DFT results

Formula & Case & Theory & Remark & Result \\
\hline
C2H4 on H-terminated Si0.5Ge0.5(100)-(2×1), with one H per dimer atom & coverage 0.82 per nm², reacted: C2H5 (with H from the surface, on Si) & ωB97M-V//r2SCAN+rVV10 & not checked against measurements; one random arrangement of the alloy; other products may be lower & energy of reactive adsorption from the gas phase, negative for exothermic adsorption -1.60 eV \\
bare Mo(110) & Ta atom (in C8H24N4Ta; bonded to 4 N, and to 2 Mo of the surface) of reacted Ta(NMe2)5 (split into C8H24N4Ta (on Mo) and C2H6N (on Mo)), coverage 0.89 per nm² & r2SCAN+rVV10 & other products may be lower & smallest bond length d(Ta–N) 2.05 Å; distance from Ta to its farthest bonded N neighbor 2.35 Å; closest Ta–Mo contact distance to the surface 2.87 Å; longest adsorbate–surface Ta–Mo bond 3.50 Å; height along the surface normal, measured from the adsorbate-free slab's topmost heavy atom 2.6 Å \\
CH adsorbed on Ru(0001) precovered with 3.9 O per nm² & 1.02 nm² cell & RPBE//rev-vdW-DF2 & the same calculation in rev-vdW-DF2 missed its lab check on clean surfaces & energy of formation from CH4(g) and H2(g) 1.36 eV; adsorption energy penalty vs. the clean surface (positive = weaker binding) 0.50 eV \\
a-InGaZnO4 & Ga atom (bonded to 5 O at 1.83 to 2.11 Å), melt-quench model no. 6, without defects & HSE06 on r2SCAN geometries & such values missed their lab check; a learned potential made the glass & ⁷¹Ga quadrupole coupling constant (C_Q) -26.6 MHz \\